First-principles data

When PtSe6SnZr (R3) ((0001) biaxial strain, ε∥ = +1.6%, ε⊥ = 0) is calculated with rev-vdW-DF2, the average distance from each atom to its closest neighbor is 2.594 angstrom, the shortest center-to-vertex distance in the Sn coordination polyhedron is 2.740 angstrom and the maximum first-shell Sn–neighbour separation r_max is 2.771 angstrom.
We ran DFT (PBE) on trigonal cesium antimony bromide (under uniaxial strain of +2% in the [1-100] direction, other dimensions fixed) and found that its average distance from each atom to its closest neighbor is 3.048 angstrom and its maximum first-shell Cs–neighbour separation r_max is 4.190 angstrom.